crystal, symmetry, functional, average volume per atom [Å³/atom]
SrLaRh2Al4, Amm2, r2SCAN, 21.2